Simulation summary

We ran PET-OMat-S (machine-learned potential) on RbHS (Cmc2_1) (at 3 GPa) and found that its ΔH relative to Cmcm is 2.110 meV/atom.